DFT-r2SCAN run on AgZnAsS3 (Cc) (remark: without LO-TO splitting) finished: highest Γ-point phonon frequency = 383 cm⁻¹
DFT-r2SCAN run on Sm3AgSiS7 (P63), at 600 K finished: cubic anharmonic force as a percentage of the harmonic force at classical thermal displacements = 24, percentage of the inverse lifetime of heat-carrying phonons due to four-phonon collisions = 12, Wigner coherence term as a percentage of total κL = 23
r2SCAN and HSE06 run on Ba2MnSe2F2 (No. 115) (remark: signs depend on the cell's orientation) finished: piezoelectric strain coefficient d15 = 2.1 pC/N, piezoelectric strain coefficient d31 = 1.5 pC/N
r2SCAN and r2SCAN+rVV10 run on AlPSe3S (No. 1) (remark: signs depend on the cell's orientation) finished: electrooptic constant r61 = -0.57 pm/V, electrooptic constant r43 = 0.51 pm/V, electrooptic constant r62 = 0.50 pm/V, electrooptic constant r21 = 0.23 pm/V, electrooptic constant r32 = 0.22 pm/V, electrooptic constant r33 = 0.01 pm/V
DFT-r2SCAN run on Pb3O4 (P42/mbc) finished: maximum phonon wavenumber = 561 cm⁻¹, first moment of the normalized phonon density of states = 250 cm⁻¹, ΘD from the first moment of the phonon DOS = 479 K, largest gap in the phonon spectrum = 10 cm⁻¹, zero-point energy correction = 46.5 meV/atom, specific heat capacity at constant volume cV (T = 298 K) = 0.218 J g⁻¹ K⁻¹
DFT-r2SCAN run on rock-salt scandium monoselenide (No. 225) finished: (1/ρ)(dρ/dT) at 300 K = 0.34 % per K, ρ(77 K) = 14 micro-ohm cm, 8 nm wire resistivity at 300 K along the best of three axes = 72 micro-ohm cm, electronic mean free path λ at T = 300 K weighted by contribution to the current = 1.7 nm, Drude scattering time τ at 300 K = 2.1 fs, electronic thermal conductivity LσT at 300 K (Wiedemann–Franz) = 11 W m-1 K-1
r2SCAN+U and HSE06 run on CuNi2AsO6 (R3) (remark: signs depend on the cell's orientation) finished: piezoelectric constant e11 = -0.60 C/m2, piezoelectric constant e14 = 0.34 C/m2, piezoelectric constant e15 = -1.06 C/m2, piezoelectric constant e22 = -0.31 C/m2, piezoelectric constant e31 = -0.29 C/m2, piezoelectric constant e33 = -1.38 C/m2
DFT-r2SCAN run on CsTi3O(PO4)(P2O7)2 (No. 8) finished: maximum e33 over all directions = 0.24 C/m2, longitudinal d_max = 3.1 pC/N, maximum shear piezoelectric coefficient d = 8.3 pC/N, abs(dh) = 0.4 pC/N, maximum longitudinal piezoelectric voltage coefficient = 27.9 mV m/N, largest squared electromechanical coupling coefficient for thickness vibration = 0.3 %
DFT-r2SCAN run on ScHfTaO6 (No. 102) finished: hole Fröhlich coupling constant = 3.33, binding energy of the hole polaron = 295 meV, polaronic hole mass = 4.2 mₑ, average LO phonon energy = 85 meV
HSE06+SOC run on cubic cesium tin chloride (No. 221), holes in the valence band finished: peak thermoelectric power factor per relaxation time at 300 K = 1.2 ×10¹⁰ W/(m K² s), peak thermoelectric power factor per relaxation time at 600 K = 3.2 ×10¹⁰ W/(m K² s), peak thermoelectric power factor per relaxation time at 900 K = 6.0 ×10¹⁰ W/(m K² s)
DFT-r2SCAN run on CaY2Ge4O12 (No. 67) finished: average on-site IFC (Ca) = 144 N/m, average on-site IFC (Y) = 227 N/m, average on-site IFC (Ge) = 569 N/m, average on-site IFC (O) = 258 N/m
DFT-r2SCAN run on chalcopyrite zinc germanium nitride, T/K = 600 finished: lattice heat conductivity = 28 W m-1 K-1, κL (isotopically pure) = 29 W m-1 K-1, lattice thermal conductivity including grain-boundary scattering (100 nm grains) = 13 W m-1 K-1, thermal diffusivity α (lattice only) = 8.4 mm²/s, heat capacity at constant volume (Cv) = 3.30 MJ/(m³ K), heat-capacity-weighted relative anharmonic linewidth (% of phonon frequency) = 1.5